formula; symmetry; system; method; effective mass of electrons [m₀]
Li2SnTeO6; R3; -; revTPSS; 0.44
CaO6SrTi2; Amm2, #38; biaxially strained by -3% in the (001) plane, cell otherwise fixed; DFT-PBEsol; 0.55